First-principles data

[r2SCAN + spin-orbit coupling] Be2 Ca1 P2 (space group P-3m1), holes (remark: The undoped crystal's own electrons and holes change the coefficient by 10 μV/K or more up to 10¹⁸ per cm³ at 900 K, and the second set's often at heavier doping and lower temperature too. Those values hang on the gap, and on giving electrons and holes the same relaxation time. r2SCAN usually makes a gap too narrow. HSE06 gives these bands a gap of 1.36 eV): Seebeck coefficient at 900 K (doping 1e+18 per cm³) = 480 μV/K, Seebeck coefficient at 900 K (doping 1e+19 per cm³) = 395 μV/K, Seebeck coefficient at 900 K (doping 1e+20 per cm³) = 209 μV/K, Seebeck coefficient at 900 K (doping 1e+21 per cm³) = 79 μV/K